DFT results

| Compound | Space group | Case | Functional | Conduction-band effective mass [m0] |
|---|---|---|---|---|
| GaSF | No. 156 | - | HSE06+D3 | 0.27 |
| Sr3AsClBr2 | No. 123 | +0.5% (001) biaxial strain | LAK | 0.43 |